When AgIn$_{3}$P$_{2}$Se$_{2}$ [P$\bar{4}$m2] is calculated with PBEsol (remark: without LO-TO splitting), the top zone-centre optical mode is 317 1/cm.

We ran PET-OMAD-S (machine-learned potential) on antiperovskite Sc$_{3}$BPb (remark: without LO-TO splitting) and found that its top zone-centre optical mode is 473 1/cm.

We ran PET-OMAD-S (machine-learned potential) on intermetallic TiIr$_{2}$Zn [P4/mmm] and found that its ΔH$_{f}$ is -0.62 eV/atom.

When InGaAsSb [P-4m2] is calculated with SOGGA11-X, the computed band gap E$_{g}$ is 1.64 eV.

When the tantalum titanium niobium silicide TaTiNb$_{4}$Si$_{4}$ [P4/m] (+1% (001) biaxial strain, out-of-plane dimension fixed) is calculated with PBEsol, the min. optical phonon freq. at Γ (imag. as negative) is 108.8 1/cm.

We ran HSE06 on Pb$_{2}$CaAsBr$_{2}$Cl [P4/mmm] and found that its elastic tensor component C$_{33}$ is 80.54 GPa, its elastic tensor component C$_{44}$ is 11.67 GPa, its Poisson's ratio (Hill) is 0.291, its speed of sound (longitudinal, polycrystalline) is 3.333 km s⁻¹, its polycrystalline transverse sound velocity is 1.809 km s⁻¹ and its Debye characteristic temperature from elastic data is 189.6 K.

When NaYO2 [P63/mmc] (+1% uniaxial strain along [11-20]) is calculated with PBEsol, the static dielectric constant κ is 15.3.

When the lithium gold chloride LiAuCl$_{2}$ [I$\bar{4}$2d] is calculated with PBEsol, the electron effective mass is 0.38 m_0.

We ran HSE06 on Ag$_{2}$InGaSeTe$_{3}$ [P1] (at a pressure of 4 GPa) and found that its computed smallest direct gap is 1.296 eV.

We ran PBEsol on intermetallic TiIr [Cmmm] and found that its ρ(300 K) is 25.6 uOhm cm.

When CuTl$_{3}$Sb$_{2}$Te$_{2}$ [P$\bar{4}$m2] is calculated with PBEsol (remark: without LO-TO splitting), the top zone-centre optical mode is 161 1/cm.

We ran PBEsol on the hafnium titanium germanide HfTiGe [I4/mmm] and found that its elastic tensor component C$_{33}$ is 297.3 GPa, its elastic tensor component C$_{44}$ is 91.17 GPa and its Poisson's ratio (Hill) is 0.287.

When Sc$_{3}$SeP$_{2}$ [Immm] is calculated with PBEsol+U+SOC, the average DOS within approximately ±0.2 eV of the Fermi level is 0.287 states/eV per atom.

We ran PBEsol on CaLaAsS [R3m] (remark: without LO-TO splitting) and found that its top zone-centre optical mode is 217 1/cm.

We ran PBEsol on Li2Ca2BrCl5 [P1] and found that its atomic volume is 23.4 A^3/atom.

We ran HISS+SOC on NiGeSb [R$\bar{3}$m] (fixed NiSnSb cell) and found that its computed band gap E$_{g}$ is 0.00 eV.